First-principles data

PBEsol ΔSCF on r2SCAN+rVV10 geometries gives a surface N atom (bonded to 3 Ga, and to B of the adsorbate; level with the adsorbate-free surface's top heavy atom) beside intact adsorbed BF3 on bare GaN (10-10) substrate (coverage 1.01 per nm²) (remark: its lab check passed, but had no case like this; partly dissociated, with a bond stretched by over 18%) a N 1s BE (vs. E_vac of the adsorbate-free surface, one-point calibration to experiment) of 402.58 eV and a ΔBE(N 1s) vs. the substrate peak of 0.50 eV. hybrid DFT (HSE06) gives the As_Si-Zr_Si associate in alpha-quartz SiO2 in P3221 (charge 0, spin 1/2, about C1 symmetry, nucleus: Zr with 5 O at 1.92 to 2.84 Å, part of the defect, 3.25 Å from the atom with the most spin) (remark: this charge is never the stable one; the isotropic part is numerically unsure by about 3 MHz; the isotropic part lacks core polarization) an isotropic component of the ⁹¹Zr hyperfine tensor of -1.05 MHz.